When Mn3Pt12Zn in P4/mmm is calculated with r2SCAN, the states at Fermi level with spin-orbit coupling is 0.78 per eV per atom and the cohesive energy with spin-orbit coupling is 5.01 eV/atom.

When La3YS6 in R-3 is calculated with r²SCAN+rVV10, the mean Bader basin volume (La) is 22.2 Å³, the mean Bader basin volume (Y) is 14.3 Å³ and the mean Bader basin volume (S) is 34.4 Å³.